First-principles data

compound; functional; remark; dissociation energy (T = 0 K) [eV]
the gas-phase dissociation FeCpCl(CO)2⁻ → FeCpCl(CO)⁻ + CO; ωB97M-V//ωB97X-D3(BJ); "not checked against measurements; a ground state's spin is unsure"; 0.46
gas-phase dissociation TeH(OEt)⁻ → TeH + OEt⁻; ωB97M-V//ωB97X-D3(BJ); not checked against measurements; 1.12
reaction SiCl3Br⁺(g) → SiCl3⁺(g) + Br(g); ωB97M-V//ωB97X-D3(BJ); not checked against measurements; 0.88
fragmentation of gas-phase WF3(NH2)⁺ to NH2⁺ and neutral WF3; ωB97M-V//ωB97X-D3(BJ); "not checked against measurements; a ground state's spin is unsure"; 7.09